Calculated properties

three-coordinated Si dangling-bond site (neighbours: two Si, one O) near the interface of Al-doped HfO2/SiO2 on a Si(001) substrate, 0.5 Å into the Si from interface 1, the upper (001) face of Si against SiO2, total charge 0, reaction: Si• + H2 → Si-H + H
functional: HSE06
remark: one path at one site in one model; this method missed its lab check
E_TS − E_IS: 0.92 eV
energy of the transition state relative to the final state: 0.04 eV
energy difference between final and initial states, E_f − E_i: 0.88 eV

(3 NH2 + NH3)/AlN(0001) with one adsorbate atop every surface Al, band of the Al-N stretch of NH2 bonded to Al (mixed with the motion of the slab's own bonds; the higher in wavenumber of 2 such; one mode per cell), 1.0 nm² cell
functional: PBEsol
remark: not checked against measurements; the slab has an unscreened polarization field; less sure, as it couples to atoms that were held; rough, from few k-points
in-plane infrared intensity I_x + I_y per cell: 0.0 km/mol

alpha-quartz SiO2 [P3221], Al on Si's site next to interstitial H, charge -1, spin 1/2, about C1 symmetry, nucleus: O with 2 Si at 1.60 to 1.61 Å, 2.34 Å from the atom with the most spin
functional: HSE06
remark: this charge is never the stable one
isotropic ¹⁷O hyperfine constant A_iso: -30.4 MHz
¹⁷O anisotropic HFCC A_aniso (A∥ = A_iso + 2A_aniso): -4.12 MHz
e²qQ/h for ¹⁷O: -5.61 MHz
EFG asymmetry (V_xx − V_yy)/V_zz: 0.09
local spin population from Voronoi analysis: 0.024 electrons
s-projected spin magnetization within the atom's PAW sphere: 0.003 electrons

amorphous HfO2 with 6.7 OH per nm², reaction HfCl4 → HfCl3* + Cl* at a full inhibitor layer of (dimethylamino)trimethylsilane (bound by SiMe3(NMe2) + H* → SiC3H9* + C2H7N; 2.5 per nm²), 1.19 nm² cell, gas at 10 Pa
functional: transition-state theory on r2SCAN+rVV10
remark: not checked against measurements; a higher saddle may lie on the way; from a constrained structure, not a true saddle; one patch of a glass that a learned potential made; with estimated vibrations
Arrhenius activation energy for reaction from the adsorbed state (250 °C): 0.36 eV
log10 of the pre-exponential factor for the reaction from the adsorbed state in s⁻¹ at 250 °C: 13.4
log10 of the rate constant from the adsorbed state in s⁻¹ at 250 °C: 9.9
log10 of the reverse rate constant in s⁻¹ at 250 °C: 7.5
log10(r_fwd / s⁻¹) per site at 250 °C, reverse reaction neglected: 4.1

cubic vanadium(IV) carbide [Fm-3m, No. 225], H interstitial (H_i), most stable site, H next to 1 C
functional: r2SCAN
remark: run without spin, though r2SCAN would give the crystal moments; rough, from a coarse k-mesh
trace of the relaxation volume tensor: 3.4 Å³

cubic intermetallic LiRuIn2 [Fm-3m, No. 225], r2SCAN structure
functional: HSE06
average carrier speed at the Fermi level: 8.61 ×10⁵ m/s

amorphous 2:1:2 indium-gallium-zinc oxide, In atom (with a share of the trapped electrons; neighbours O at 2.04, 2.18 and 2.19 Å; nearest metal Zn at 2.56 Å; 1.87 Å from the defect) at an O vacancy (charge 0; the missing O was bonded to 2 In and 2 Zn; nearest metals Zn at 1.8 Å, In at 1.9 Å, Zn at 2.2 Å, In at 2.5 Å and In at 2.9 Å)
functional: r2SCAN
remark: such values missed their lab check, which had only other elements; a learned potential made the glass; it may ionize in a larger cell
¹¹⁵In nuclear quadrupole coupling constant (C_Q): -307 MHz
electric-field-gradient (EFG) asymmetry η: 0.49

gas-phase reaction Ru(chd)(CO)2 + Si(OH)(OSiH3)3 → RuH(OSi(OSiH3)3)(chd)(CO)2, second reactant: a molecular model of a lone silanol; surface modeled: silica; chd: 1,3-cyclohexadiene
functional: transition-state theory with Eckart tunneling on PW6B95-D3(BJ)//ωB97X-D3(BJ)
remark: not checked against measurements; part of the path wasn't followed, so the barrier may be higher
log10(k_∞/cm³ molecule⁻¹ s⁻¹) at 100 °C: -27.1
log10(k_∞/cm³ molecule⁻¹ s⁻¹) at 200 °C: -25.2
log10(k_∞/cm³ molecule⁻¹ s⁻¹) at 300 °C: -23.9
log10(k_∞/cm³ molecule⁻¹ s⁻¹) at 400 °C: -23.0

amorphous InGaZnO4 with 6.9 OH per nm², surface Zn atom (bonded to 3 O, and to Cl of the adsorbate; 3.3 Å below the adsorbate-free surface's top heavy atom) beside reacted GaCl3 (split into Cl2Ga (on O) and Cl (on Zn)), coverage 0.86 per nm²
functional: PBEsol ΔSCF on r2SCAN+rVV10 geometries
remark: its lab check passed, but had no case like this; one small patch, and a learned potential made the glass; the surface is metastable, as it has a lower form; other products may be lower
zinc 2p3/2 core-electron binding energy shift (ΔCEBE) from the same level in the substrate: 0.24 eV

Si(001)-(2×1)-H surface, reaction BCl3(g) + H* → BCl2* + HCl(g) (exchange with a surface group; the two bonds swap partners) at a surface Si atom, 2.36 nm² cell
functional: transition-state theory on ωB97M-V//r2SCAN+rVV10
remark: not checked against measurements
log rate (base 10, s⁻¹ per free site) with the gas at 1 Torr as the initial state, at 400 °C: -8.6
log rate (base 10, s⁻¹ per free site) with the gas at 1 Torr as the initial state, at 600 °C: -6.1
log rate (base 10, s⁻¹ per free site) with the gas at 1 Torr as the initial state, at 800 °C: -4.4
log rate (base 10, s⁻¹ per free site) with the gas at 1 Torr as the initial state, at 1000 °C: -3.2
lg(k/s⁻¹), adsorbed state → TS, at 400 °C: -0.3
lg(k/s⁻¹), adsorbed state → TS, at 600 °C: 2.6

gaseous AlBr3(C2H4)⁻, doublet, anion of: tribromo(ethylene)aluminium
functional: ωB97X-D3(BJ)
largest Br-Al-C2H4 angle: 127 degrees

interstitial H near the interface of pseudomorphic Ge on Si(001), 2.7 Å into the Si from interface 1, bonded to 1 Ge + 1 Si at charge +1, bonded to 1 Si at charge -1
functional: r2SCAN
remark: one site in one model; one charge is only metastable; its depth differs with its charge; the same calculation in HSE06 missed its lab check
trap energy E_T − E_V for the +1/0 transition, referenced to the Ge valence band: -0.21 eV
trap energy E_T − E_V for the +1/-1 transition, referenced to the Ge valence band: -0.41 eV

+2 charge state of the peroxide created when holes self-trap in amorphous 3:1:2 In-Ga-Zn oxide, on atoms within a few Å of an O site at the top of the valence band, originally bonded to Zn at 1.86 Å, Zn at 1.92 Å, Zn at 1.96 Å, Fermi level at the conduction band minimum, against the perfect film
functional: DD-PBE0
remark: a learned potential made the glass; not checked against measurements, and a related check on crystals missed; one site in one model
formation energy of the defect in the +2 charge state: 3.20 eV

EtCOOH adsorbed on bare Ru(0001), coverage 0.99 per nm², intact
functional: r2SCAN+rVV10
remark: this method missed its lab check
adsorption energy E_ads (negative = exothermic): -1.17 eV

HfN [Fm-3m], Al on N's site
functional: PBEsol on r2SCAN geometries
remark: not checked against measurements
defect formation energy of dissolved Al, chemical potentials set by bulk Al and N2: 8.57 eV

gas-phase reaction Sn(NH2)2(NMe2)2 → Sn(NH2)2(NMe2) + NMe2
functional: a collision-limit estimate on ωB97M(2)//PBE0-D3(BJ)
remark: not checked against measurements
upper-limit estimate of log10(k_∞ / s⁻¹) at T = 200 °C: -7.5
upper-limit estimate of log10(k_∞ / s⁻¹) at T = 300 °C: -2.6
upper-limit estimate of log10(k_∞ / s⁻¹) at T = 400 °C: 0.8

the gas-phase reaction SiCl3(CH2CH2CH3) + SiH3OH → SiCl2(OSiH3)(CH2CH2CH3) + HCl, second reactant: a molecular model of a lone silanol, in its smallest model; surface modeled: silica
functional: ωB97M-V//ωB97X-D3(BJ)
remark: not checked against measurements
enthalpy change from reactants to products at 298 K: -35.4 kJ/mol
Gibbs free energy of reaction at 100 °C and 1 bar: -28.0 kJ/mol
Gibbs free energy of reaction at 200 °C and 1 bar: -25.0 kJ/mol
Gibbs free energy of reaction at 300 °C and 1 bar: -22.0 kJ/mol
Gibbs free energy of reaction at 400 °C and 1 bar: -18.9 kJ/mol

BPSG with an atomic ratio B:P:Si = 3:2:14 (modeled as Si28B6P4O75), reaction B-O + H2O → B-OH + H-O of one molecule with one B-O bond, at one 1.35 Å bond picked as typical, with the attacked B bonded to 3 O, and the leaving O to 1 B and 1 Si at an angle of 142° to the bond
functional: PBE0-D3(BJ) on r2SCAN+rVV10 geometries
remark: not checked against measurements; the glass is a bond-switching model
energy of the pre-reaction complex relative to the gas-phase molecule and the bare glass: -0.44 eV

the gas-phase reaction C6H5NH2 + Si(NH2)4 → NH3 + Si(NH2)3(NHC6H5), second reactant: a molecular model of an amino group; surface modeled: silicon nitride
functional: ωB97X-D3(BJ)
entropy of activation at 298 K and 1 bar (singlet pathway, from separated reactants): -174.9 J/(mol K)
ZPE contribution to ΔH‡ relative to the separated reactants on the singlet surface: -2.1 kJ/mol

+2 charge state of the peroxide created when holes self-trap in amorphous 3:1:1 In-Ga-Zn oxide, on atoms within a few Å of an O site at the top of the valence band, originally bonded to Zn at 1.93 Å, In at 2.15 Å, In at 2.22 Å, In at 2.26 Å
functional: HISS
remark: a learned potential made the glass; not checked against measurements, and a related check on crystals missed; one site in one model
(2+/0) defect level below the bottom of the conduction band: 1.80 eV
(2+/0) defect level above the top of the valence band: 1.43 eV

two-atom system of uncharged He and Co in free space, lowest electronic state found, spin-unrestricted
functional: scalar-relativistic Hartree-Fock
remark: unlike r2SCAN's
N↑ − N↓ at 1.2 Å separation: 3
N↑ − N↓ at 1.3 Å separation: 3

GaN (space group P63mc) doped with 1.2×10²¹ cm⁻³ Ge (2.78% of the N sublattice), periodic array of neutral dopants, at the undoped r2SCAN lattice, no spin-orbit coupling
functional: r2SCAN
remark: not checked against measurements; the valence band edge is ill-defined
calculated mean energy of the minority-spin Ge p level in the gap (above the valence band edge): 1.02 eV
calculated bottom of the minority-spin Ge p level in the gap (above the valence band edge): 0.67 eV
calculated top of the minority-spin Ge p level in the gap (above the valence band edge): 1.51 eV
filling of the minority-spin Ge p level in the gap: 67 %
share on Ge of the minority-spin Ge p level in the gap: 30 %

gas-phase reaction XeF2 → XeF + F
functional: PBE0-D3(BJ)
remark: not checked against measurements
bond dissociation enthalpy at 298 K: 230.0 kJ/mol
ΔS_rxn at 298 K and 1 bar: 151 J/(mol K)

reaction Ir(Cp)* → Ir* + (Cp)* on Ir(111)
functional: optB88-vdW//rev-vdW-DF2
remark: this method puts whole depositions too far uphill
reaction energy with each species adsorbed separately: 0.65 eV

IrF3 adsorbed on Si-terminated IrSi(011) (axes b < a < c)
functional: optB88-vdW//rev-vdW-DF2
remark: the same calculation in rev-vdW-DF2 missed its lab check on binding energies; some starts fell apart, so it may be short-lived
harmonic-oscillator adsorption free energy at 10 Pa, 200 °C: -3.60 eV
harmonic-oscillator adsorption free energy at 10 Pa, 300 °C: -3.31 eV
harmonic-oscillator adsorption free energy at 10 Pa, 400 °C: -3.02 eV

ScGe [Cmcm]
functional: TASK
remark: not checked against measurements
ballistic conductance per unit area across the (111) plane: 0.556 ×10¹⁵ S/m²
direction-averaged specific Sharvin conductance: 0.467 ×10¹⁵ S/m²

N-vacancy defect near the interface between Si3N4 and Si(001), 3.7 Å into the amorphous Si3N4 from interface 1, at a site bonded to 3 Si
functional: HISS
remark: one site in one model; the same calculation in HSE06 missed its lab check
trap energy E_T − E_V for the +1/0 transition, referenced to the Si valence band: 0.79 eV
trap energy E_T − E_V for the 0/-1 transition, referenced to the Si valence band: 0.99 eV

gaseous W(N2)⁺, sextet, cation of: (dinitrogen)tungsten
functional: ωB97X-D3(BJ)
r(W-N) (center to ligand): 2.074 Å

anti-rutile dititanium nitride
functional: RPBE + Boltzmann transport
remark: the same calculation in r2SCAN missed its lab check
ρ_a(295 K), phonon-limited: 38.2 μΩ cm
ρ_ph along the c axis at 295 K: 14.1 μΩ cm
direction-averaged phonon-limited resistivity at 295 K: 24.3 μΩ cm

gas-phase dissociative electron attachment e⁻ + Sn(tBu)(NMe2)3 → Sn(tBu)(NMe2)2⁻ + NMe2
functional: r2SCAN-D4//ωB97X-D3(BJ)
remark: not checked against measurements
thermochemical threshold E_th(0 K): 0.14 eV

aqueous-phase H3PO4 attack cleaving the Ta–N linkage of the TaO(OH)2-NHTaO(OH)2 cluster representing an oxidized tantalum nitride surface, 3 further explicit waters, etchant at 1 mol/L, an alternative to the lowest path found, a path on which the metal first binds the new group
functional: LC-ωPBE-D3(BJ)/SMD//B3LYP-D4
remark: this method missed its lab check; the metal has fewer neighbors than in many solids, so may react far more easily than its film; the metal may hold too few waters; ωB97M-V's barriers on metals are below measured ones; forms with a further bridge, which can be much lower, were left out
Gibbs free energy barrier at 25 °C (largest rise from the reactants or any preceding minimum): 74.1 kJ/mol

TiN(111) covered by 2/3 ML O + 1/3 ML OH, both on the N sites that continue the bulk lattice, C atom (in C6H19N2Si, which has no bond to the surface; bonded to 3 H and Si; C-Si 1.84 Å) of reacted SiMe2(NMe2)2 (turned into C6H19N2Si (with H from the slab, with no bond to the surface)), coverage 1.08 per nm²
functional: RPBE ΔSCF on r2SCAN+rVV10 geometries
remark: its lab check passed, but had no case like this; an idealized termination; other products may be lower; the hole is probably overscreened in this small cell; a charge-transfer final state, so the main line may lie higher
C 1s binding energy (referenced to the Fermi level, calibrated to one measured line): 285.76 eV